Computed values

According to PBEsol+D3(BJ), the (100) surface of orthorhombic Ga2InAs2Sb (Imm2, orthorhombic) (d_slab = 4.2 Å) has a VBM depth below vacuum of 5.05 eV.
At the PBE0-1/3 level, monoclinic Hg2Sn4SeS2Te3 (Pm, monoclinic) shows a theoretical bandgap of 1.66 eV.